When an O atom (bonded to 1 In and 3 Zn; 2.81 Å from the defect) at an O vacancy with one H 2.6 Å away (charge -1; as H on metal; the missing O was bonded to 1 Ga and 3 Zn; the metals nearest to the vacant site are Ga at 1.5 Å, Zn at 1.7 Å, Zn at 1.8 Å, Zn at 3.0 Å and Ga at 3.3 Å) in amorphous In-Ga-Zn oxide (In:Ga:Zn = 1:3:2) is calculated with HSE06 on r2SCAN geometries (remark: such values missed their lab check; a learned potential made the glass; metals trap two of the electrons, and in HSE06 such forms are almost never as stable as charge +1), the quadrupole coupling C_Q of ¹⁷O is 3.14 MHz.

We ran harmonic transition-state theory on optB88-vdW//rev-vdW-DF2 on the reaction IrCp(CO)2* → Ir(cyclo[CCHCHCHCH])(CO)2* + H* on Ir(211) precovered with 7.7 NH per nm² (supercell area of 1.82 nm²) (remark: the same calculation in rev-vdW-DF2 missed its lab check on clean surfaces' barriers; may be too fast, as any rise to the separated fragments isn't counted) and found that its log10 of the forward rate constant in s⁻¹ (200 °C) is 4.7, its log10 of the forward rate constant in s⁻¹ (300 °C) is 6.1, its log10 of the forward rate constant in s⁻¹ (400 °C) is 7.2 and its log10 of the reaction probability per collision from the gas (300 °C, if the layer doesn't block it) is 0.0.

When a surface Si atom (bonded to O and 2 Si, and to O of the adsorbate; 1.4 Å below the adsorbate-free surface's top heavy atom) beside reacted Co(CO)3(NO) (turned into C3HCoNO4 (with H from the slab, on Si)) on Si(100)-(2×1), with one OH and one H on each dimer, and every OH on the same side of the row (coverage 0.85 per nm²) is calculated with r2SCAN+rVV10 (remark: the surface is metastable, as it has a lower form; other products may be lower), the bond length Si-O is 1.64 Å, the shortest bond length Si-Si is 2.33 Å, the longest bond length Si-Si is 2.38 Å and the bond length Si-O (to the adsorbate) is 1.70 Å.

When the gas-phase ligand-exchange reaction TaBr5 + TiCl4 → TaBr4Cl + TiBrCl3 is calculated with CCSD(T)//ωB97X-D3(BJ) (remark: not checked against measurements), the reaction enthalpy at 298 K is -3.7 kJ/mol.

When the band of the N-H stretch of NH bonded to N and Ru (one mode per cell) at the reacting site after the step O-Ru(EtCp)* + N2H4 → O-Ru(NHNH2)* + EtCpH (earlier: Ru(EtCp)(dmpd) binds at O-H and loses dmpd as Hdmpd; dmpd = 2,4-dimethylpentadienyl) on low-cristobalite SiO2(101) (single-silanol coverage: 4.9 nm⁻²) (1.6 nm² surface cell) is calculated with r2SCAN+rVV10 (remark: such values missed their lab check in r2SCAN+rVV10; the product may have lower forms), the harmonic wavenumber is 3373 cm-1, the anharmonic wavenumber (Morse estimate) is 3197 cm-1 and the harmonic wavenumber with D in place of H is 2469 cm-1.

When Ru on Al's site in wurtzite AlN (P63mc) (charge +2, spin 1/2, about Cs symmetry, nucleus: N with 1 Ru at 1.86 Å and 3 Al at 1.96 to 2.01 Å, 1.86 Å from the atom with the most spin) is calculated with PBEsol on HSE06 geometries, the isotropic ¹⁴N hyperfine coupling a is 0.12 MHz, the axial ¹⁴N hyperfine coupling b (A∥ = a + 2b) is 5.47 MHz, the quadrupole coupling eQVzz/h of ¹⁴N is 1.57 MHz and the net spin on the atom (in its Voronoi cell) is 0.099 electrons.

We ran harmonic transition-state theory on r2SCAN+rVV10//rev-vdW-DF2 on the reaction Mo(C6H6)2* → Mo(cyclo[CCHCHCHCHCH])(C6H6)* + H* on Si-terminated tetragonal MoSi2(112) precovered with 4.8 I per nm² (supercell area of 1.65 nm²) (remark: the same calculation in rev-vdW-DF2 missed its lab check on clean surfaces' barriers; includes a transfer of charge that depends on the cell, and is probably overstated; the surface itself rearranges; the layer rearranges into a higher form than its reference, and a lower one may exist; only an estimate, as no saddle converged; may be too fast, as any rise to the separated fragments isn't counted) and found that its log10 of the forward rate constant in s⁻¹ (200 °C) is -0.1, its log10 of the forward rate constant in s⁻¹ (300 °C) is 2.0 and its log10 of the forward rate constant in s⁻¹ (400 °C) is 3.4.

We ran binary-encounter-Bethe (BEB) theory on Hartree-Fock orbitals with an ωB97M-V threshold on gaseous TiCl3(Me-amd) (name: trichloro(N,N'-dimethylacetamidinato)titanium) (remark: not checked against measurements) and found that its electron-impact ionization rate coefficient (Maxwellian electrons, kT = 2 eV) is 4.8e-16 m³/s, its electron-impact ionization rate coefficient (Maxwellian electrons, kT = 3 eV) is 4.2e-15 m³/s, its electron-impact ionization rate coefficient (Maxwellian electrons, kT = 5 eV) is 2.9e-14 m³/s and its electron-impact ionization rate coefficient (Maxwellian electrons, kT = 10 eV) is 1.6e-13 m³/s.

When t-phase ZrO2 (P42/nmc) with 12.5% Gd (cation-site basis) and 3.12% compensating O vacancies (O-site basis) (epitaxial constraint: polar phase (001), biaxial strain -2%, orientation of lowest energy for this phase, 1 SQS, Zr28Gd4O62) is calculated with LDA (remark: the same calculation in r2SCAN+rVV10 missed its lab check), the energy relative to the monoclinic film is -75.0 meV per formula unit.

We ran r2SCAN+rVV10//rev-vdW-DF2 on Al(CH3CH(CH2)CH3)2(EtCp)_ads → Al(CH3CH(CH2)CH3)(EtCp)_ads + CH3CH(CH2)CH3_ads on the Al/Ru-terminated RuAl (110) surface (remark: the same calculation in rev-vdW-DF2 missed its lab check; an adsorbate's ring lies on the surface, and has nearly left its metal; the slab's lower magnetic state isn't used) and found that its activation barrier from the adsorbed reactant is 0.37 eV.

We ran HSE06 on r2SCAN geometries on a Zn atom (bonded to 6 O; to 5 O without the defect; 2.55 Å from the defect) at interstitial H (charge -1; as a hydroxyl; nearest metals Ga at 2.4 Å, Zn at 2.6 Å, In at 2.8 Å, Ga at 3.0 Å and Ga at 3.1 Å) in In-Ga-Zn oxide (amorphous, 2:3:1 metal atomic ratio) (remark: such values missed their lab check; a learned potential made the glass; metals trap two of the electrons, and in HSE06 such forms are almost never as stable as charge +1; includes a lasting rearrangement of the glass) and found that its quadrupole coupling C_Q of ⁶⁷Zn is 15.1 MHz.

We ran r2SCAN+rVV10 on Br_S in stibnite antimony trisulfide (Pnma) (Wyckoff 4c, CN = 3 (Sb), d_avg = 2.75 Å) and found that its distance from the Br atom to its nearest neighbour, Sb (charge +1) is 2.89 Å, its displacement of the Br atom from the lattice site (charge +1) is 0.08 Å, its distance from the Br atom to its nearest neighbour, Sb (charge -1) is 2.70 Å and its displacement of the Br atom from the lattice site (charge -1) is 0.10 Å.

We ran r2SCAN+rVV10 on HfO2 (polar orthorhombic Pca2₁) doped with Tb on 12.5% of the cation sublattice and charge-balanced by vacancies on 3.12% of O sites (σ = 0, Hf28Tb4O62 SQS (one configuration), homogeneous P reversal through P4_2/nmc) (remark: 4f levels left out) and found that its volume per cation site (at the transition state) is 33.85 Å³ and its calculated band gap (at the transition state) is 4.45 eV.

When Si(SiH3)2(OH)-SiH3 + 2 HF (aqueous Si–Si cleavage, Si cluster model) (microsolvated by 3 additional H2O, c(preassociated etchant) = 1 mol/L, associative path) is calculated with PBE0-D3(BJ)/SMD//B3LYP-D4 (remark: this method missed its lab check), the Gibbs energy of the reactant complex relative to the separated reactants (25 °C) is 24.3 kJ/mol.

We ran optB88-vdW//rev-vdW-DF2 on the reaction CH3CHCH2* → CH3CCH2* + H* on Si/Ti-terminated Ti5Si3(0001) (remark: not checked against measurements; the program warned about an electronic state) and found that its reaction energy (each species adsorbed separately) is -1.12 eV.

When F on O's site next to a vacancy of Zr in ZrSiO4 (I41/amd) (charge 0, spin 1/2, about C1 symmetry, nucleus: O with 1 Si at 1.69 Å and 1 Zr at 2.41 Å, with the most spin) is calculated with HSE06 (remark: this charge is never the stable one), the principal ¹⁷O hyperfine value (smallest in size) is 90.2 MHz, the principal ¹⁷O hyperfine value (middle in size) is 93.6 MHz, the principal ¹⁷O hyperfine value (largest in size) is -303 MHz and the core-polarization part of the isotropic ¹⁷O hyperfine coupling is 111 MHz.

We ran r2SCAN on an O atom (bonded to 2 In and 3 Zn at 2.08 to 2.30 Å) in amorphous In-Zn oxide (In:Zn = 2:1) (defect-free, quenched sample 3) (remark: such values missed their lab check; a learned potential made the glass; the sign means little, as η is near 1) and found that its quadrupole coupling C_Q of ¹⁷O is 1.85 MHz and its field-gradient asymmetry η is 0.97.

When a shorted thin-film capacitor of wurtzite-structured Zn0.67Mg0.33O(0001) with Ni-terminated NiAl(001) as top and bottom electrodes (8 cation layers thick, ordered alloy with zigzag minority-cation chains, CsCl-type NiAl strained to match the film, abrupt interfaces, single domain) is calculated with r2SCAN+rVV10 (remark: not checked against measurements), the lower principal strain of the electrode to fit the film (positive if tensile) is -1.9 % and the higher principal strain of the electrode to fit the film (positive if tensile) is 2.0 %.

When an isolated slab with 6 metal-atom layers built from bulk ferroelectric Pca21 Hf0.5Zr0.5O2 in the (100) orientation (polar c axis, layer-by-layer Hf/Zr ordering, 1 adsorbed H2O per face per 26 Å² surface unit cell) is calculated with LDA on r2SCAN+rVV10 geometries (remark: the same calculation in r2SCAN+rVV10 missed its lab check; the bare film is only metastable), the energy change from the bare film (per H2O taken up, negative if favorable) is -2.436 eV.

We ran r2SCAN on the F_O defect in a-Ga-Zn-O (Ga/Zn = 5/1) (in place of an O atom that had two Ga neighbors at 1.81 and 1.84 Å and one Zn neighbor at 2.08 Å) (remark: a learned potential made the glass; not checked against measurements; one site in one model) and found that its Fermi level, counted upwards from the conduction band minimum, at which the ion takes two electrons and parts into a neutral O vacancy and a distant ion (charge +1) is -0.07 eV.

When an O atom (of a hydroxyl; neighbours In at 2.19 Å (which has 6 O), In at 2.20 Å (4 O); H at 0.992 Å; 0.99 Å from the defect) at interstitial H (charge -1; as a hydroxyl; nearest metals In at 2.7 Å, In at 2.8 Å, In at 2.8 Å, In at 3.0 Å and In at 3.0 Å) in In-Ga-Zn oxide (amorphous, 10:1:1 metal atomic ratio) is calculated with r2SCAN (remark: such values missed their lab check; a learned potential made the glass; metals trap two of the electrons, and in HSE06 such forms are almost never as stable as charge +1; includes a lasting rearrangement of the glass; the sign means little, as η is near 1), the quadrupole coupling C_Q of ¹⁷O is 5.01 MHz and the field-gradient asymmetry η is 0.93.

When the aqueous cleavage of the Si-O bond of SiF3-OSiH3 (a cluster model of SiO2) by F⁻ (3 further explicit waters, etchant at 1 mol/L, an alternative to the lowest path found, associative path) is calculated with ωB97M-V/SMD//B3LYP-D4 (remark: this method missed its lab check; rough, as a constrained structure stands in for a saddle), the Gibbs energy barrier at 25 °C (largest rise from the reactants or any minimum reached first) is 39.6 kJ/mol.

When an ordered monolayer of the amine C10H6F17N (R-NH2 → RNH2*, R = 1H,1H,2H,2H-perfluorodecyl) on bare tetragonal SrTiO3(001), SrO-ended (2.2 molecules/nm², 2 per cell) is calculated with rev-vdW-DF2 (remark: this kind of calculation missed its lab check; such changes were mostly too negative), the change in work function on coating (the step in the vacuum level, with no band bending) is -0.25 eV.

When CH3CCHCCH* → CH3CCHC* + CH* on Al-terminated Ni2Al3(10-11) is calculated with harmonic transition-state theory on optB88-vdW//rev-vdW-DF2 (remark: the same calculation in rev-vdW-DF2 missed its lab check on barriers), the log10 of the forward rate constant in s⁻¹ (200 °C) is -1.3, the log10 of the forward rate constant in s⁻¹ (300 °C) is 1.3, the log10 of the forward rate constant in s⁻¹ (400 °C) is 3.1 and the log10 of the backward rate constant in s⁻¹ (300 °C, per site at unit coverages) is -8.0.

When Sb_Y in cubic yttrium oxide (Ia-3) (charge +1, spin 1/2, on the Y site with 6 O at a mean 2.28 Å, about C3 symmetry, nucleus: Y with 6 O at 2.27 to 2.31 Å, 5.3 Å from the atom with the most spin, mean of 3 alike) is calculated with HSE06 (remark: this charge is never the stable one; the isotropic part lacks core polarization), the principal ⁸⁹Y hyperfine value (smallest in size) is -1.15 MHz, the principal ⁸⁹Y hyperfine value (middle in size) is -1.19 MHz and the principal ⁸⁹Y hyperfine value (largest in size) is -1.31 MHz.

We ran r2SCAN on HSE06 geometries on the (Mg_Si–Si_N) defect complex in β-silicon nitride (P63/m) (charge -2, spin 1/2, on the N site with 3 Si at a mean 1.74 Å, about Cs symmetry, nucleus: Si with 2 Si at 2.21 Å and 1 Mg at 2.46 Å, part of the defect and with the most spin) (remark: the isotropic part lacks core polarization) and found that its isotropic ²⁹Si hyperfine coupling a is -69.6 MHz and its axial ²⁹Si hyperfine coupling b (A∥ = a + 2b) is -71.5 MHz.

When the (Li_Ga–Zn_Ga) defect complex in gallium nitride (total magnetic moment 1 μB for q = 0 and 2 μB for q = -1, metastable configuration at q = -1) is calculated with HISS (remark: such values missed their lab check), the emission width at 0 K (hole capture at charge -1) is 0.45 eV.

When a regular As-As bond with added NH near the interface of Al2O3 on As-terminated GaAs(001) (1.0 Å into the GaAs from interface 1, the upper As-terminated (001) face of GaAs against Al2O3) is calculated with TASK (remark: one site in one model; a lower structure may be missing; the passivant doesn't stay bonded at the defect; includes a wider rearrangement of the stack; the same calculation in HSE06 missed its lab check), the transition level above valence band of GaAs (-1/-2) is 0.06 eV.

When SiH2I2 adsorbed on Si-terminated MnP-type RhSi(011) (axes b < a < c) precovered with 8.8 Cl per nm² (1.58 nm² cell) is calculated with r2SCAN+rVV10//rev-vdW-DF2 (remark: the same calculation in rev-vdW-DF2 missed its lab check on clean surfaces; an adsorbed state may be short-lived; it may split as it lands; it binds differently on the clean surface), the change in adsorption energy from the clean surface (positive if weaker) is 0.07 eV.

When the (Ca_Ga–Va_Ga) defect complex in beta-gallium oxide (Ga sites: CN = 4 to O, d_avg = 1.84 Å, and CN = 6 to O, d_avg = 2.00 Å, M = 1 μB (q = -1), 0 μB (q = -2)) is calculated with HSE06 (remark: one charge is never the lowest (negative U); the host also self-traps holes; such energies were too low in their lab check), the vertical emission energy if radiative (hole capture at charge -2) is 0.91 eV and the vertical photoionization energy (hole release from charge -1) is 4.19 eV.

When a C atom (bonded to N and 2 C, and to W of the surface; C-N 1.41 Å, C-C 1.42 to 1.45 Å, C-surface W 2.20 Å) of intact adsorbed benzotriazole on bare W(110) (coverage 0.88 per nm²) is calculated with r2SCAN ΔSCF on r2SCAN+rVV10 geometries (remark: not checked against measurements), the core-level C 1s binding-energy shift (relative to C bonded to N and 2 C in gaseous benzotriazole, 1.38, 1.40 and 1.41 Å from its heavy neighbours, after adding the adsorbate-free surface's work function) is -0.82 eV, the initial-state part of the C 1s shift (relative to C bonded to N and 2 C in gaseous benzotriazole, 1.38, 1.40 and 1.41 Å from its heavy neighbours, after adding the adsorbate-free surface's work function) is 2.12 eV and the final-state (screening) part of the C 1s shift (relative to C bonded to N and 2 C in gaseous benzotriazole, 1.38, 1.40 and 1.41 Å from its heavy neighbours, after adding the adsorbate-free surface's work function) is -2.94 eV.

When the band of the O-H stretch of OH bonded to two La (one mode per cell) at the reacting site after the step O-H* + HfCl4 → O-HfCl3* + HCl on hydroxyl-terminated hexagonal La2O3(0001) with a surface OH density of 10.0 nm⁻² (1.2 nm² surface cell) is calculated with PBEsol (remark: not checked against measurements; one of several forms of this termination; the product may have lower forms; rough, from few k-points), the infrared intensity (per cell, summed over both in-plane directions) is 1.9 km/mol.